First-principles data

Within r²SCAN, La3ScIn2 in Ibam is found to have a magnitude of e²qQ/h at the In site of 35.5 MHz and a position of the highest-frequency peak in the indium NQR spectrum of 5.90 MHz.
Within r2SCAN+U, CsNiNbO2F4 in C2 is found to have a magnitude of e²qQ/h at the Nb site of 106 MHz and a position of the highest-frequency peak in the niobium NQR spectrum of 17.0 MHz.
Within r²SCAN, La4CoGa in C2/c is found to have a magnitude of e²qQ/h at the Ga site of 20.9 MHz and a position of the highest-frequency peak in the gallium NQR spectrum of 10.7 MHz.
Within r²SCAN, BaZnGa2Si in Imm2 is found to have a magnitude of e²qQ/h at the Zn site of 8.65 MHz, a position of the highest-frequency peak in the zinc NQR spectrum of 2.59 MHz, a Vzz at the Si nucleus of -1.80 ×10²¹ V/m² and a silicon electric field gradient (EFG) asymmetry parameter of 0.33.
Within r2SCAN+rVV10, Nb2MoSe6 in C2/m is found to have a magnitude of e²qQ/h at the Mo site of 5.47 MHz and a position of the highest-frequency peak in the molybdenum NQR spectrum of 1.58 MHz.
NH4SbO2 in P21/c was studied in r2SCAN+rVV10, where its magnitude of e²qQ/h at the Sb site equals 534 MHz and its position of the highest-frequency peak in the antimony NQR spectrum equals 154 MHz.
Ge3As4 in P-43m was studied in r²SCAN, where its magnitude of e²qQ/h at the As site equals 68.8 MHz and its position of the highest-frequency peak in the arsenic NQR spectrum equals 34.4 MHz.
Within r²SCAN, VMn4Ru in C2 is found to have a magnitude of e²qQ/h at the Ru site of 37.0 MHz and a position of the highest-frequency peak in the ruthenium NQR spectrum of 11.1 MHz.
Within r2SCAN+rVV10, BaCe2CuSe5 in I4/mcm is found to have a magnitude of e²qQ/h at the Cu site of 6.94 MHz and a position of the highest-frequency peak in the copper NQR spectrum of 3.47 MHz.
LaMgPt2Si2 in P-3m1 was studied in r²SCAN, where its magnitude of e²qQ/h at the Mg site equals 3.36 MHz, its position of the highest-frequency peak in the magnesium NQR spectrum equals 1.01 MHz, its Vzz at the Si nucleus equals 3.29 ×10²¹ V/m² and its silicon electric field gradient (EFG) asymmetry parameter equals 0.00.
BaZn2SnGe in I4mm was studied in r²SCAN, where its magnitude of e²qQ/h at the Zn site equals 5.58 MHz, its position of the highest-frequency peak in the zinc NQR spectrum equals 1.67 MHz, its Vzz at the Sn nucleus equals 11.0 ×10²¹ V/m², its tin electric field gradient (EFG) asymmetry parameter equals 0.00, its Vzz at the Ge nucleus equals 7.45 ×10²¹ V/m² and its germanium electric field gradient (EFG) asymmetry parameter equals 0.00.
Within r²SCAN, SrCuScTe2S in Cmcm is found to have a magnitude of e²qQ/h at the Cu site of 8.08 MHz, a position of the highest-frequency peak in the copper NQR spectrum of 4.09 MHz, a Vzz at the Sc nucleus of -0.55 ×10²¹ V/m², a scandium electric field gradient (EFG) asymmetry parameter of 0.95, a magnitude of e²qQ/h at the Sc site of 2.94 MHz and a position of the highest-frequency peak in the scandium NQR spectrum of 0.568 MHz.